a free-standing (001) film of 6 cation layers cut from α-PbO2-type (Pbcn) TiO2, indexed on a 4.5 × 5.5 × 4.9 Å cell, 2×1 cell, with 5 H2O taken up on each face per 50 Å² cell | r²SCAN+rVV10 (remark: not checked against measurements; some molecules are loosely bound and turn easily; sensitive to the arrangement of H; the k-mesh can miss a band edge) | χ (bulk CBM, two-surface average) 3.63 eV
amorphous In-Ga oxide (In:Ga = 1:1), metal with a share of the trapped electrons at an O vacancy (charge 0) | HSE06 ΔSCF on r²SCAN geometries (remark: not checked against measurements; a learned potential made the glass; some sites may ionize in a larger cell; some sites aren't minima in HSE06; some sites include a lasting rearrangement of the glass) | average In 3d binding energy shift of the 7 In atoms coordinated by 5 O, with respect to the In average in the defect-free film -0.50 eV
reaction Mo(CH2CHCH2)Cp(CO)2* + O* → MoCp(CO)2* + CH2CH(CH2)O* on Mo(321) precovered with 10.8 O per nm², 1.67 nm² cell | r²SCAN+rVV10//rev-vdW-DF2 (remark: the same calculation in rev-vdW-DF2 missed its lab check on clean surfaces' barriers; an adsorbed state may be short-lived; it may split as it lands; the barrier may be far too high, as the path may not begin at the reactant's lowest pose; the surface itself rearranges; the program warned about an electronic state; the layer rearranges into a higher form than its reference, and a lower one may exist; the path's real top is probably higher; only an estimate, as no saddle converged; further bonds break past the saddle) | energy barrier measured from the isolated adsorbed reactants 4.65 eV
clean Al(111) single-crystal surface, ordered monolayer of the carboxylic acid C5H10O2 (R-COOH → RCOO* + ½ H2, R = butyl), 4.84 molecules per nm², 1 per cell | rev-vdW-DF2 (remark: not checked against measurements; a thicker slab binds a little more weakly) | reaction energy per molecule relative to the uncoated surface and gas-phase molecules (negative = favorable) -2.03 eV | monolayer formation energy per unit area from the uncoated surface and the gas (negative if favourable) -9.8 eV/nm²
amorphous Si3N4 with 4.3 NH2 and 4.3 NH per nm², etch step (*N)2SiF2 + HF(g) + HF(g) → (*N)SiF3 + *NH + HF(g) (HF breaking the Si-N back bond, with a second HF as the proton's relay; once the site has reacted with 1 HF), at the Si that starts bonded to F at 1.59, F at 1.60, N at 1.71 and N at 1.73 Å, whose 1.71 Å bond breaks, 1.16 nm² cell | rev-vdW-DF2//r²SCAN+rVV10 (remark: r2SCAN+rVV10 missed its lab check on barriers; a higher saddle may lie on the way; a proton is already shared or passed in the adsorbed state; its edge-sharing tetrahedra may be unusually reactive; one patch of a glass that a learned potential made; one site of one small amorphous model; the surface is metastable, as it has a lower form) | energy barrier from the adsorbed reactants to the transition state 1.17 eV
gaseous AsH(NEtMe)2⁺, doublet, cation of: bis(ethylmethylamino)arsine | ωB97X-D3(BJ) | Hirshfeld charge of the arsenic atom 0.39 e | Hirshfeld charge of the monatomic H ligand on the As center 0.02 e | least positive Hirshfeld charge on one ethylmethylamido ligand 0.12 e | most positive Hirshfeld charge on one ethylmethylamido ligand 0.48 e | Hirshfeld ρs(As) 0.10 | Hirshfeld spin population ρ_spin of the single-atom H substituent on the central As 0.03
initially unpassivated gold (111) surface with fluorine adsorbed to an areal density of 13.7 atoms/nm², 0.87 nm² cell | r²SCAN+rVV10 (remark: a rebuilt layer, which a real surface needn't reach; from a provisional projection) | bond-averaged F-Au ICOHP for added F atoms with Au coordination number 1 -2.86 eV | average covalent bond order ICOBI between F and Au for newly added F bonded to 1 Au 0.39
amorphous In-Ga-Zn oxide (In:Ga:Zn = 2:3:1), O atom (neighbours Ga at 1.85 Å (which has 4 O), Ga at 1.91 Å (4 O), In at 2.29 Å (5 O); 1.82 Å from the defect) at an O vacancy (charge +2; the missing O was bonded to 1 In, 2 Ga and 1 Zn; nearest metals Ga at 1.9 Å, Ga at 2.2 Å, Zn at 2.3 Å, In at 2.7 Å and Ga at 3.0 Å) | r²SCAN with half a core hole (remark: such values missed their lab check; a learned potential made the glass) | shift in the O K-edge absorption threshold with respect to the same atom without the defect -0.09 eV | E_centroid(with defect) − E_centroid(without defect) for the same atom's O K-edge absorption -0.14 eV
N-vacancy–2H complex near the interface of an Al₂O₃ overlayer on GaN(0001), 0.9 Å into the GaN from interface 2, the N face, (000-1), of GaN against Al2O3 | DFT-HSE06 (remark: one site in one model; the passivant doesn't stay bonded at the defect; includes a wider rearrangement of the stack; the defect moves or rebonds away from this site; an unsure charge correction; this method missed its lab check) | thermodynamic charge transition level ε(+5/+3) referenced to the GaN valence band maximum 0.76 eV
Sn(CH₃)₂(NH₂)₂ + NH₃ → Sn(CH₃)(NH₂)₃ + CH₄ (gas-phase protonolysis) | ωB97M-V//ωB97X-D3(BJ) | Eckart tunnelling correction κ for the highest-energy TS at 100 °C 5.1 | Eckart tunnelling correction κ for the highest-energy TS at 200 °C 2.4 | Eckart tunnelling correction κ for the highest-energy TS at 300 °C 1.8 | Eckart tunnelling correction κ for the highest-energy TS at 400 °C 1.5
amorphous In-Ga-Zn oxide (In:Ga:Zn = 1:4:1), O atom (bonded to 1 In and 3 Ga; 2.81 Å from the defect) at interstitial H (charge -1; as H on metal; nearest metals Ga at 1.6 Å, Ga at 2.1 Å, In at 3.1 Å, Ga at 3.3 Å and Ga at 3.4 Å) | DFT-r2SCAN (remark: not checked against measurements; a learned potential made the glass; usually not the lowest form at this charge; includes a lasting rearrangement of the glass; without the cell's charged background, about 0.2 eV higher per unit of positive charge; with the core hole its sign may differ) | O 1s BE shift (initial state only) vs. mean O BE of the defect-free film 0.11 eV | defect-induced initial-state shift in the O 1s binding energy of the same atom -0.12 eV
alpha-quartz germania in P3₁21, #152, Al–P defect pair (AlGe–PGe), charge 0, C1 symmetry, local vibrational mode: the 2nd highest of 12, mainly a stretch of O-P | DFT-r2SCAN | fractional contribution to the kinetic energy of the mode from one oxygen atom located 1.55 Å from the defect phosphorus 0.61 | kinetic energy distribution (KED) fraction for the P atom in the defect 0.24 | inclination to the c axis of the motion of the phosphorus atom in the defect 34 degrees